Computed values

Q: What does r2SCAN give for the (11-22) face of trigonal SrPdTeO6 (No. 149) (top layer O, then 2 O, from the bulk band edges)?
A: The EA is 4.75 eV.

Q: What does r2SCAN give for the (20-1) surface of CoCr2Se4 (C2/m) (ending in Se over Cr)?
A: The filled surface-state level above Ev is 0.12 eV and the half the trace of the surface stress tensor (tensile positive) is 1.0 N/m.

Task: estimate the r2SCAN result for the (101) face of orthorhombic RbCuPdF5 (No. 74) (top layer 2 F, then Rb and, on the other side, top layer 2 F, then F).
Answer: surface energy averaged over both terminations 0.26 J m-2 and mean direction-averaged surface stress (tensile positive) 0.6 N/m

Q: What does HSE06 give for Si vacancy in Ca3SiO (Imma) (remark: further charges may be stable)?
A: The transition level ε(+2/+1) measured from the VBM is 0.58 eV, the transition level ε(+2/+1) measured down from the CBM is 0.01 eV, the transition level ε(+1/0) measured from the VBM is 0.59 eV and the transition level ε(+1/0) measured down from the CBM is 0.00 eV.

Task: estimate the r2SCAN result for a neutral Zr vacancy in Ca2Zr7O16 (R-3) (site 18f at 0.0 0.37 0.89, Zr-rich).
Answer: formation energy E_f 14.73 eV

Q: What does r2SCAN give for the (20-1) face of brannerite-type MgV2O6 (top layer O, then V, from the bulk band edges)?
A: The EA is 6.52 eV.

Task: estimate the HSE06 result for the (110) face of monoclinic Rb8ZrMo6O24 (No. 12) (top layer O, then Rb and 2 O, from the bulk band edges).
Answer: ionisation energy 7.69 eV

Q: What does r²SCAN+rVV10 with HSE06 band edges give for H at an interstitial site in 3R-MoSeS?
A: The transition level ε(+1/0) measured from the VBM is 0.94 eV, the transition level ε(+1/0) measured down from the CBM is 0.43 eV, the transition level ε(0/-1) measured from the VBM is 1.29 eV and the transition level ε(0/-1) measured down from the CBM is 0.07 eV.

Q: What does r2SCAN give for the (100) face of tetragonal NiPd3 (No. 123) (top layer 2 Pd, then NiPd)?
A: The E_vac − EF is 4.59 eV.

Q: What does HSE06 give for the (10-14) face of rhombohedral ScIn(BO3)2 (No. 148) (top layer a half layer of O, then a half layer of O and ScInB2O2, from the bulk band edges)?
A: The ionisation energy is 8.40 eV.

Q: What does r2SCAN give for the (0001) face of hexagonal ZrOsAs (No. 189) (top layer Os3As2, then Zr3As)?
A: The E_vac − EF is 5.03 eV.

Q: What does r²SCAN+rVV10 with HSE06 band edges give for Hg-site Li in rhombohedral Na4HgP2 (No. 166) (under the most favorable growth conditions for the defect) (remark: further charges may be stable)?
A: The charge-state 0 formation energy (EF at the VB maximum) is 1.03 eV and the charge-state -1 formation energy (EF at the VB maximum) is 1.70 eV.